Simulation summary

We ran DFT (r2SCAN) on FeRu3Pt4 (space group I4/mmm) (remark: not the ground state; doubtful) and found that its B0 is 263 GPa.
When AgCsO2 (space group C2/c, #15) is calculated with SevenNet-l3i5+D3(BJ) (machine-learned potential), the B0 is 27 GPa.
When Sc2Zn3O6 (space group R3m, #160) is calculated with DFT-PBEsol, the B0 is 155 GPa.
We ran MACE-MPA-0 (machine-learned potential) on AlYCO (space group R-3m, #166) and found that its B0 is 156 GPa.
We ran MACE-MPA-0 (machine-learned potential) on PbGeO4 (space group P21/c, #14) and found that its B0 is 166 GPa.
When GaPt5 (space group Cmmm, #65) is calculated with DFT-PBEsol, the B0 is 261 GPa.
We ran DFT-PBEsol on VSc2C2 (space group C2/c, #15) and found that its B0 is 142 GPa.
When Nb2HfN (space group P4/nmm, #129) is calculated with DFT-PBEsol, the B0 is 210 GPa.
We ran DFT-PBEsol on IrLaSiC (space group P4/nmm, #129) and found that its B0 is 156 GPa.
When ordered Cs2AuP0.5Sb0.5 (space group Amm2, #38) is calculated with PET-MAD-S 1.6 (machine-learned potential), the B0 is 17 GPa.
We ran MEAM (force field) on NiCo5 (space group P4/mmm, #123) and found that its B0 is 198 GPa.
We ran DFT-PBEsol on Rh3Zn2In (space group P4/mmm) and found that its B0 is 192 GPa.
When NbTi5 (space group P6/mmm, #191) is calculated with hybrid DFT (HSE06), the B0 is 136 GPa.
When MoZrSe4 (space group C2/m, #12) is calculated with rVV10, the B0 is 36 GPa.
When AuPdSn (space group Imm2) is calculated with DFT-PBEsol, the B0 is 62 GPa.
We ran DFT-PBEsol on Ga3ZnZr2 (space group R-3m, #166) and found that its B0 is 125 GPa.